DFT results

crystal & space group & system & theory & remark & ΔEf [eV] \\
\hline
CuBaSi & P4/nmm & neutral silicon-site vacancy, 24-atom supercell, referenced to the pure elements & rMS-RPBEl & doubtful: it includes the strain energy of another functional's geometry & 1.25 \\